Within LAK on r2SCAN geometries, an O atom (bonded to 4 Zn; 3.13 Å from the defect) at an O vacancy (charge 0; the missing O was bonded to 4 Zn; nearest metals Zn at 1.5 Å, Zn at 1.8 Å, Zn at 1.9 Å, Zn at 3.2 Å and Zn at 3.3 Å) in a-In–Ga–Zn–O with cation ratio In:Ga:Zn = 1:1:4 (remark: such values missed their lab check; a learned potential made the glass) is found to have a ¹⁷O quadrupole coupling constant (C_Q) of -2.29 MHz.
Diffusion of interstitial boron in cobalt aluminide [Pm3̄m] (under 1 bar each of B2H6 and H2, as if the solution stayed dilute and no compound formed) was studied in r2SCAN+rVV10 + harmonic transition-state theory on rescaled r2SCAN geometries and vibrations (remark: not checked against measurements; run without spin, though r2SCAN would give the crystal moments), where its log10 permeability in atoms/(m·s) at 100 °C equals -28.8, its log10 permeability in atoms/(m·s) at 400 °C equals -3.6 and its log10 permeability in atoms/(m·s) at 800 °C equals 8.2.
The (213) face of titanium trialuminide [I4/mmm] (outer planes as cut: Al/Al/Al/Ti at depths of 0.0/0.4/0.7/1.1 Å, axes: 3.8 × 3.8 × 8.6 Å) was studied in optB88-vdW//rev-vdW-DF2 (remark: not checked against measurements), where its specific surface energy (at mid-range chemical potentials) equals 1.63 J/m^2.
a shorted parallel-plate capacitor made of (0001)-oriented WZ GaN and (111)-oriented, silicon-terminated CoSi₂ electrodes (8 cation planes thick, fluorite-type CoSi2 strained to fit the film, abrupt single-domain model, planes counted from the interface that the polarization points away from) was studied in r2SCAN+rVV10 (remark: not checked against measurements; an electrode reconstructed), where its layer-averaged cation Bader charge (cation layer 1) equals 1.61 e, its layer-averaged cation Bader charge (cation layer 2) equals 1.62 e, its layer-averaged cation Bader charge (cation layer 3) equals 1.62 e, its layer-averaged cation Bader charge (cation layer 4) equals 1.62 e, its layer-averaged cation Bader charge (cation layer 5) equals 1.62 e and its layer-averaged cation Bader charge (cation layer 6) equals 1.62 e.
Within r²SCAN, an O vacancy in amorphous In-Ga-Zn oxide (In:Ga:Zn = 1:3:2) (168-atom sample no. 3, Fermi level at the conduction band minimum, against ½O2) (remark: a learned potential made the glass; not checked against measurements) is found to have a ΔEf of the most stable configuration among the sites, q = +2 of 2.55 eV and a ΔEf of the most stable configuration among the sites, q = 0 of 2.55 eV.
Within transition-state theory on HSE06-D3(BJ)//r2SCAN+rVV10 with a CCSD(T) cluster correction, the etch step (*Ge)2(*GeH)Si(OH) + HF(g) + HF(g) → (*Ge)2(*GeH)SiF + HF(g) + H2O(g) (HF replacing OH, with a second HF as the proton's relay) on Si₀.₅Ge₀.₅(100) with Si–OH and Ge–H on every dimer, alternating between the two sides of the row (at the Si that starts bonded to O at 1.66, Ge at 2.39, Ge at 2.39 and Ge at 2.46 Å, whose 1.66 Å bond breaks, 1.22 nm² cell) (remark: r2SCAN+rVV10 missed its lab check on barriers; one random arrangement of the alloy) is found to have a log10(k/s⁻¹) for barrier crossing from the adsorbed state at 25 °C of -4.8, a log10(k/s⁻¹) for barrier crossing from the adsorbed state at 250 °C of 2.3 and a log10(k/s⁻¹) for barrier crossing from the adsorbed state at 600 °C of 6.0.
Within HSE06 on r2SCAN+rVV10 geometries, Gd/Ta-codoped Hf₀.₅Zr₀.₅O₂ in the antipolar Pbca phase, 6.25 cation% Gd and 6.25 cation% Ta (stress-free, one quasi-random Hf14Zr14Gd2Ta2O64 cell) (remark: not checked against measurements; 4f levels left out) is found to have a calculated VBM–CBM gap (counting any defect levels) of 5.31 eV.
Within ωB97X-D3(BJ), gaseous GaMe(NMe2)⁺ (singlet, cation of: (dimethylamido)(methyl)gallium) is found to have a zero-point vibrational energy of 3.245 eV.